DFT results

When a Zn atom (bonded to 4 O; to 5 O without the defect; 2.36 Å from the defect) at an O vacancy holding one H (charge -1; as H on metal; the missing O was bonded to 1 In and 3 Zn; nearest metals In at 1.6 Å, In at 1.8 Å, Zn at 2.0 Å, Zn at 3.6 Å and In at 3.9 Å) in InGaZnO$_4$ (amorphous, quench rate = 270 K/ps) is calculated with LAK on r²SCAN geometries (remark: such values missed their lab check; a learned potential made the glass; metals trap two of the electrons, and in HSE06 such forms are almost never as stable as charge +1; includes a lasting rearrangement of the glass), the quadrupole coupling C_Q of ⁶⁷Zn is 25.7 MHz. We ran LAK on r²SCAN geometries on a Zn atom (with a share of the trapped electrons; neighbours O at 2.00, 2.01 and 2.03 Å; nearest metal Zn at 2.58 Å; 3.85 Å from the defect) at interstitial H (charge -1; as a hydroxyl; nearest metals Zn at 2.5 Å, In at 2.5 Å, Zn at 2.6 Å, Zn at 2.6 Å and In at 2.7 Å) in In-Ga-Zn oxide (amorphous, 1:1:4 metal atomic ratio) (remark: such values missed their lab check; a learned potential made the glass; it may ionize in a larger cell; metals trap two of the electrons, and in HSE06 such forms are almost never as stable as charge +1; includes a lasting rearrangement of the glass) and found that its quadrupole coupling C_Q of ⁶⁷Zn is -13.8 MHz and its field-gradient asymmetry η is 0.37.